Computed values

Within optB88-vdW//rev-vdW-DF2, the bond-breaking step N2H4* → NH2NH* + hydrogen adatom on molybdenum (110) with a preadsorbed CO density of 12.5 nm⁻² (periodic surface cell of 1.12 square nanometres) (remark: not checked against measurements) is found to have an energy change of the surface reaction, each species adsorbed on its own of -0.47 eV.